Calculated properties

Pt2RhSr6 in P-31m, no. 162 by r2SCAN → bulk modulus 31 GPa
MgMoIr2 in P4/mmm by r2SCAN → bulk modulus 208 GPa
CuCoTa4 in P4/mcc, no. 124 by r2SCAN → bulk modulus 219 GPa
NaCdIn2P3O12 in C2/c, no. 15 by r2SCAN → bulk modulus 92 GPa